Simulation summary

[GGA-PBEsol] PbZnSnTe3 (Imm2, no. 44), fixed PbCdSnTe3 cell (remark: without LO-TO splitting): highest zone-center phonon frequency = 116 cm⁻¹
[PET-OMat-S (machine-learned potential)] Pb2HgSnTe4 (P4mm, no. 99) (remark: without LO-TO splitting): highest zone-center phonon frequency = 112 cm⁻¹
[GGA-PBEsol] Cd3HgS2Te2 (R3m, no. 160) (remark: without LO-TO splitting): highest zone-center phonon frequency = 272 cm⁻¹
[PET-OMAD-S (machine-learned potential)] Ge9C (R3m, no. 160), +1.6% axial strain in the [0001] direction (remark: without LO-TO splitting): highest zone-center phonon frequency = 596 cm⁻¹